Calculated properties

Ti3TaGe2Si6 in C222, neutral Si vacancy (14-fold site), 24-atom cell, from the pure elements; vdW-DF-cx (remark: doubtful: it includes the strain energy of another functional's geometry); energy of formation: 2.59 eV
Ir4 Sr1 Y1 in F-43m, neutral Ir_Y defect, 24-atom supercell, referenced to the pure elements; DFT-PBEsol; energy of formation: 4.80 eV
Mo1 Se1 Te3 W1 in Pmm2, neutral Te_W defect (next to 6 Te), 24-atom supercell, referenced to the pure elements; hybrid DFT (HSE06) (remark: doubtful: it includes the strain energy of another functional's geometry); energy of formation: 3.37 eV
NiCuAl2 in Cm, neutral Ni-on-Al antisite (next to 9 Al and 3 Ni), 36-atom cell, from the pure elements; DFT (LDA) (remark: doubtful: it includes the strain energy of another functional's geometry); energy of formation: -0.27 eV